{"compound": "SrCaCo(PO4)2", "space_group": "P-1", "method": "r2SCAN+U", "remark": "without LO-TO splitting", "highest zone-center phonon [cm⁻¹]": 1140}
{"compound": "BiCoO3", "space_group": "Pnma", "method": "r2SCAN+U", "remark": "has imaginary modes; without LO-TO splitting", "highest zone-center phonon [cm⁻¹]": 601}
{"compound": "SrZnAsF", "space_group": "P4/nmm", "method": "DFT (r2SCAN)", "remark": "without LO-TO splitting", "highest zone-center phonon [cm⁻¹]": 296}
{"compound": "LaIrSi-type BaPtAs", "method": "r2SCAN+rVV10", "remark": "without LO-TO splitting", "highest zone-center phonon [cm⁻¹]": 236}
{"compound": "K2LiCdCl5", "space_group": "Cmc2_1", "method": "r2SCAN+rVV10", "remark": "without LO-TO splitting", "highest zone-center phonon [cm⁻¹]": 456}
{"compound": "K2Li(NH2)3", "space_group": "P4_2/m", "method": "DFT (r2SCAN)", "remark": "without LO-TO splitting", "highest zone-center phonon [cm⁻¹]": 3456}
{"compound": "Ba3Te2S", "space_group": "P-3m1", "method": "r2SCAN+rVV10", "remark": "without LO-TO splitting", "highest zone-center phonon [cm⁻¹]": 190}
{"compound": "Ba2ScHO3", "space_group": "I4mm", "method": "DFT (r2SCAN)", "remark": "without LO-TO splitting", "highest zone-center phonon [cm⁻¹]": 895}
{"compound": "ZnIn2S4", "space_group": "P6_3mc", "method": "r2SCAN+rVV10", "remark": "without LO-TO splitting", "highest zone-center phonon [cm⁻¹]": 384}
{"compound": "Cu3VTeS3", "space_group": "R3m", "method": "DFT (r2SCAN)", "remark": "without LO-TO splitting", "highest zone-center phonon [cm⁻¹]": 444}
{"compound": "SrCaMgAsP", "space_group": "Cmc21", "method": "r2SCAN+rVV10", "remark": "without LO-TO splitting", "highest zone-center phonon [cm⁻¹]": 342}
{"compound": "Ca4YO(BO3)3", "space_group": "Cm", "method": "DFT (r2SCAN)", "remark": "without LO-TO splitting", "highest zone-center phonon [cm⁻¹]": 1356}